Computed values

CeFeB₄ (Cmmm); DFT (r2SCAN); magnetization M 0.0 μ_B/atom
CsCrF₆ (R3̄); r2SCAN+rVV10 (remark: the magnetic order is undecided); magnetization M 0.1 μ_B/atom
ilmenite-type NiMnO₃; r2SCAN+U; magnetization M 0.2 μ_B/atom; vs observed: saturation moment per atom 0.152 μB (0 K)
Na₂CaSbH (P4/mmm); hybrid DFT (HSE06); magnetization M 0.0 μ_B/atom
BaInGaH (P3m1); DFT (r2SCAN); magnetization M 0.0 μ_B/atom
K₄HgAs₂ (R3̄m); r2SCAN+rVV10; magnetization M 0.0 μ_B/atom
AgZnF₃ (R3̄c); DFT (r2SCAN); magnetization M 0.0 μ_B/atom
LiZnGa₂ (P4/mmm); DFT (LDA); magnetization M 0.0 μ_B/atom
Hf2Ru3Si (P63/mmc); DFT-PBE; magnetization M 0.0 μ_B/atom
RhTeBr (C2/m); r2SCAN+rVV10; magnetization M 0.0 μ_B/atom
Rb₂Sr₂W₃O₁₂ (C2); DFT (r2SCAN); magnetization M 0.0 μ_B/atom
ThSbAs (P4/nmm); DFT (r2SCAN); magnetization M 0.0 μ_B/atom